## ordered Hf$_{0.5}$Zr$_{0.5}$N [C2/m, No. 12]
PET-OMat-S (machine-learned potential) results
shear modulus (Hill average): 132.3 GPa
Young's modulus (Hill average): 335.9 GPa
Poisson's ratio (Hill average): 0.270
longitudinal speed of sound in a polycrystal: 6.355 km/s
transverse speed of sound in a polycrystal: 3.568 km/s
elastic Debye temperature: 517.9 K

## ordered InP$_{0.5}$As$_{0.5}$ [P$\bar{4}$m2, No. 115]
PBEsol results
lattice constant a: 4.230 Å
lattice constant c: 5.979 Å
density: 5.209 g/cm³
mean distance to the nearest neighbour: 2.576 Å